Calculated properties

Ta2NbV3AsP5 in Cm was studied in vdW-DF3-opt2 (remark: doubtful: it includes the strain energy of another functional's geometry), where its formation energy referenced to the Cm phases of Ta2Nb4AsP5 and Ta2V4AsP5 equals 3.041 meV per atom.